First-principles data

DFT (PBEsol) gives N-site Si (Si_N) (site 3 of 3) in alpha-P3N5 in C2/c, #15 (1/30 substitution) (remark: doubtful: two programs disagree under PBEsol) a substitutional energy of 5.1 eV. r2SCAN meta-GGA predicts that a neutral vacant Hf site (Va_Hf) (site 1 of 2) in NbHf2TiO8 in P1, #1 (36-atom supercell) has a density of states within about 0.4 eV of the Fermi energy of 0.003 states/eV per atom, a net magnetic moment of the simulation cell (spin only) of 1 μB and a largest single-site spin moment (m_max) of 0.535 μB. r²SCAN+D3(BJ) predicts that HfScTe4 in P2/m, #10 has a density of states within about 0.2 eV of the Fermi energy of 0.350 states/eV per atom. r2SCAN meta-GGA predicts that ordered Ta0.25Nb0.75Pt2 in Immm, #71 has a ΔE_f of -0.8 eV/atom. r2SCAN meta-GGA gives Co-site Ge (Ge_Co) in a sheet of AlCoCl6 (1/4 substitution) (remark: doubtful: the cells may be in different spin or electronic states, so their differences needn't come from the stated change) a cell length a of 6.016 Å and a relative variation of the area per atom of 5.338 %. PET-OMAD-S (machine-learned potential) predicts that Al3Nb5 in I4/mcm, #140 has a ΔE_f of -0.2 eV/atom. HSE06 hybrid DFT gives N-site S (S_N) (site 2 of 5) in ordered In0.6Ga0.4N in Cm, #8 (1/15 substitution) (remark: doubtful: it includes the strain energy of another functional's geometry) a substitutional energy of 0.6 eV. PBEsol+D3(BJ) predicts that CdZnCu4Ge2S4Te4 in P1, #1 (remark: doubtful: it includes the strain energy of another functional's geometry) has an energy of mixing ΔE_mix (reference states: Cu2CdGeS2Te2 and Cu2ZnGeS2Te2, both in space group C2) of 3.606 meV/atom. r2SCAN meta-GGA gives Ni4Pd3Co2 in C2/m, #12 a V/N of 12 Å3/atom. DFT (PBEsol) gives Pt-site Ag (Ag_Pt) in PtRh2ScB in P2/m, #10 (1/6 substitution) a substitutional energy of 2.0 eV. DFT-LDA predicts that a neutral Ca self-interstitial (Ca_i) in ZnCa in Cmcm, #63 (Ca-rich limit, 24-atom supercell) (remark: doubtful: it includes the strain energy of another functional's geometry) has an E_form of 1.1 eV. vdW-DF-cx gives a neutral In vacancy (9-fold site) in Au5In3 in Cmcm (32-atom cell) a density of states within about 0.4 eV of the Fermi energy of 0.337 states/eV per atom. HSE06 hybrid DFT predicts that Se-site P (P_Se) (site 1 of 2) in Cd5SSe2Te2 in Cm, #8 (1/6 substitution) has a theoretical largest spacing between adjacent energy levels near the Fermi level of 1.261 eV and a theoretical HOMO-LUMO gap of 0.000 eV. r2SCAN meta-GGA gives Cl substituting for S in stannite Cu2ZnGeS4 in I-42m (3.12% Cl) a cell length a of 5.296 Å, a lattice parameter c of 10.65 Å, a mean dopant–neighbour distance over the 4 closest atoms of 2.529 Å and a ΔV_atom/V_atom of 0.882 %. HSE06 hybrid DFT predicts that the (11-20) surface plane of MoZnF6 in R-3, #148 (13.0 Å thick) has a total magnetic moment per atom of 0.2 μ_B/atom. MS-PBEl gives the (110) surface plane of Al2SiSe in I-42d, #122 (4.0 Å thick) an EA of 3.7 eV. HSE06+D3(BJ) predicts that ZrHfCl4Br4 in P2, #3 has a ΔE_f of -1.9 eV/atom. HSE06 hybrid DFT gives a 2D form of MnAsSe4 in C2/m, #12 (layer count 1) a density of states within about 0.2 eV of the Fermi energy of 0.242 states/eV per atom, a spin polarization P close to the Fermi level of 7.41 % and a largest single-site spin moment (m_max) of 3.597 μB. r²SCAN+rVV10 predicts that the (100) surface plane of NiThSi in I41md, #109 (8.1 Å thick) has a vacuum work function of 3.8 eV. HSEsol gives Hf3Te2 in I4/mmm, #139 a density of states within about 0.4 eV of the Fermi energy of 0.398 states/eV per atom. r2SCAN meta-GGA gives the (100) surface plane of Zn3Zr2 in Fdd2, #43 (9.3 Å thick) a vacuum work function of 3.8 eV. PET-OMAD-S (machine-learned potential) gives a neutral vacant O site (Va_O) in PbO in I4/m, #87 (Pb-rich limit, 24-atom supercell) (remark: doubtful: it includes the strain energy of another functional's geometry) an E_form of 1.1 eV. PBEsol+D3 predicts that the (100) surface plane of AgK4Cl5 in I4, #79 (14.3 Å thick) has an EA of 1.8 eV. BEEF-vdW predicts that Ni3Pt3Ge2Si4 in Pmm2, #25 has a density of states within about 0.4 eV of the Fermi energy of 0.302 states/eV per atom.